{"compound": "In8IrO8", "space_group": "Fm-3m", "method": "HSE06", "calculated band gap in one spin channel [eV]": 1.95}
{"compound": "Zr6CoGa2", "space_group": "P-62m", "method": "r2SCAN", "logarithmic volume derivative of the magnetic moment": 4.16, "bulk modulus under hydrostatic loading [GPa]": 112}
{"compound": "Ti₄V₂O₉", "space_group": "Cc", "method": "r²SCAN+U", "ratio of bulk modulus to shear modulus": 2.46, "v_l [km/s]": 8.14, "shear sound velocity [km/s]": 4.18, "mean acoustic wave velocity [km/s]": 4.68, "Debye temp. [K]": 635, "minimum phonon thermal conductivity [W/m-K]": 1.9}
{"compound": "Cu₃Ga", "space_group": "I4/mmm", "method": "r2SCAN", "real permittivity ε′ at 633 nm": -13, "ε_2 at 633 nm": 7.3}
{"compound": "FeCoNi₂", "space_group": "P4/mmm", "method": "r2SCAN", "formation enthalpy [eV per atom]": -0.1}
{"compound": "Cs₅USe₅", "space_group": "C2/m", "method": "r²SCAN+rVV10", "largest local spin moment inside an integration sphere [μB]": 1.39}
{"compound": "Fr₃Mn₂Cl₇", "space_group": "I4/mmm", "method": "r²SCAN+U+rVV10 shifted to the HSE06 gap", "photon energy hν at the 1 per micron onset of direct absorption [eV]": 5.61, "calculated optical absorption onset relative to E_g [eV]": 0.32, "photon energy hν at the 10 per micron onset of direct absorption [eV]": 5.76, "optical absorption coefficient for vertical transitions at a wavelength of 589 nm [per μm]": 0.00, "ideal solar cell efficiency for a 0.5 μm thick absorber with direct absorption only [%]": 0.0}
{"compound": "BaMgAl", "space_group": "Pnma", "method": "r2SCAN", "5p-projected electron count per Ba site in the occupied bands": 6.0, "occupied Ba 5p band centre relative to E_F [eV]": -13.84, "3p-projected electron count per Al site in the occupied bands": 3.4, "occupied Al 3p band centre relative to E_F [eV]": -1.11}
{"compound": "LaSc₄In₅", "space_group": "P4/mmm", "method": "r2SCAN", "density of states at the Fermi level [per eV per atom]": 0.55}
{"compound": "Ac₃Be₂CrO₈", "space_group": "P3̄m1", "method": "r²SCAN+U shifted to the HSE06 gap", "refractive index at 589 nm (E ⊥ c)": 2.02, "RI at 589 nm (along c)": 2.06}
{"compound": "C5H6BiCl4N", "space_group": "Cc", "method": "r²SCAN+rVV10", "formation enthalpy [eV per atom]": -0.4}
{"compound": "CuScSe₂", "space_group": "C2/m", "method": "GW (G0W0@r²SCAN)", "calculated min. direct gap [eV]": 1.64, "quasiparticle weight at the valence band maximum": 0.73, "QP renormalization factor Z_CBM": 0.72, "calculated energy gap including spin-orbit interaction [eV]": 1.50, "calculated direct gap E_g,dir with spin-orbit coupling included [eV]": 1.58}
{"compound": "ScHfZnGa", "space_group": "F4̄3m", "method": "r2SCAN", "calculated energy gap including spin-orbit interaction [eV]": 0.00}
{"compound": "K3MnCl7", "space_group": "P4/mbm", "method": "r²SCAN+U+rVV10", "average manganese spin moment with its induced spin polarisation included [μB]": 3}
{"compound": "BaRhCuSb₂", "space_group": "P4/nmm", "method": "r2SCAN", "bare Drude plasma energy [eV]": 3.92, "minimum unscreened plasma energy over polarizations [eV]": 1.43, "ħω of the lowest plasmon [eV]": 12.47, "plasmonic quality factor −ε_1/ε_2 at 633 nm": 0.22, "solar absorptivity of the opaque material [%]": 44, "visible transmittance T_vis at a film thickness of 10 nm [%]": 41}
{"compound": "C₁₃H₁₅N₃O₂S", "space_group": "P1̄", "method": "r²SCAN+rVV10", "bulk modulus [GPa]": 15}
{"compound": "filled skutterudite BaIr₄As₁₂", "method": "r2SCAN", "bare Drude plasma energy [eV]": 2.32, "ħω of the lowest plasmon [eV]": 22.02, "solar absorptivity of the opaque material [%]": 58, "visible transmittance T_vis at a film thickness of 10 nm [%]": 34, "⟨ε_2^inter⟩ (800–2500 nm)": 13}
{"compound": "Sc₂ZrNi₄Si₄", "space_group": "Immm", "method": "r2SCAN", "volume-normalised absorption cross-section of a small spherical particle in water over 400–700 nm [μm²/μm³]": 15, "volume-normalised absorption cross-section of a small spherical particle in water over 700–1350 nm [μm²/μm³]": 5.0}
{"compound": "La₅O₄(TeO₃)₂Br₃", "space_group": "C2/m", "method": "r2SCAN", "convex hull distance ΔE_hull [meV per atom]": 0.0, "cohesion energy [eV per atom]": 5.66, "ρ_calc [g/cm^3]": 5.66, "formation enthalpy with spin-orbit coupling [eV per atom]": -2.826}
{"compound": "Ag2Zn", "space_group": "C2/m", "method": "r2SCAN", "perceptual lightness L*": 93, "CIELAB a* (+ red, − green)": 0.00, "CIE b*": 15, "C* (CIELAB color)": 15}
{"compound": "Ba₂Au₄Ge₅", "space_group": "Fmmm", "method": "r2SCAN", "volume-normalised absorption cross-section of a small spherical particle in water over 400–700 nm [μm²/μm³]": 19, "volume-normalised absorption cross-section of a small spherical particle in water over 700–1350 nm [μm²/μm³]": 4.9}
{"compound": "LaPd₂PtGe", "space_group": "I4mm", "method": "r2SCAN", "5d-projected electron count per La site in the occupied bands": 2.0, "occupied La 5d band centre relative to E_F [eV]": -3.07, "4f-projected electron count per La site in the occupied bands": 0.2, "occupied La 4f band centre relative to E_F [eV]": -2.39, "4d-projected electron count per Pd site in the occupied bands": 9.3, "occupied Pd 4d band centre relative to E_F [eV]": -3.29}
{"compound": "Rb₆MgCl₈", "space_group": "Fm3̄m", "method": "r²SCAN+rVV10", "average volume of rubidium atoms by Bader partitioning [Å3]": 28.0, "average volume of magnesium atoms by Bader partitioning [Å3]": 5.8, "average volume of chlorine atoms by Bader partitioning [Å3]": 36.2}
{"compound": "Ba₃Te₂O₉", "space_group": "R3̄c", "method": "r2SCAN", "in-plane (ab) electron effective mass [m0]": 0.49, "electron effective mass along c [m0]": 0.46}
{"compound": "CsRb2Mn3Cl9", "space_group": "R-3m", "method": "HSE06", "calculated bandgap [eV]": 5.3}
{"compound": "Nb₃TeCl₇", "space_group": "P3̄m1", "method": "r²SCAN+rVV10", "elastic stiffness constant C11 [GPa]": 103, "elastic stiffness constant C12 [GPa]": 29.1, "elastic stiffness constant C13 [GPa]": 8.0, "elastic stiffness constant C33 [GPa]": 31.8, "elastic stiffness constant C44 [GPa]": 6.3, "elastic stiffness constant C14 [GPa]": 0.7}
{"compound": "MgPtAl2", "space_group": "Cmcm", "method": "r2SCAN", "unsigned quadrupole coupling constant (QCC) of Al [MHz]": 5.50, "highest-frequency Al NQR line [MHz]": 1.64}
{"compound": "Rh₂TiAl", "space_group": "I4/mmm", "method": "r2SCAN", "real permittivity ε′ at 633 nm": 11, "ε_2 at 633 nm": 21}
{"compound": "Rb₃RuO₃", "space_group": "Cmcm", "method": "r2SCAN", "m*_DOS (electrons) [m0]": 14, "effective density of states for electrons at T = 300 K [per cm³]": 1.3e+21, "ΔE to next CB (same spin) [eV]": 0.14, "m_h* [m0]": 23, "density of states effective mass of holes [m0]": 13, "N_v at 300 K [per cm³]": 1.2e+21}
{"compound": "YHfNi2", "space_group": "P4/mmm", "method": "r2SCAN", "⟨ε_2^inter⟩ (800–2500 nm)": 24}
{"compound": "Y2Ir7B3", "space_group": "P6/mmm", "method": "r2SCAN", "ρ × λ (worst axis) [×10⁻¹⁶ Ω m²]": 21.1}
{"compound": "Bi₂MnScO₆", "space_group": "C2/c", "method": "HSE06", "calculated bandgap [eV]": 3.3}